Computed values

[SCAN+rVV10] Zr4SnTe10 (C2/m): near-Fermi-level density of states (DOS, window half-width ≈ 0.4 eV) = 0.301 states/eV per atom
[GGA-PBEsol] Ag2CdSiSe4 (I-42m): formation enthalpy = -0.3 eV atom⁻¹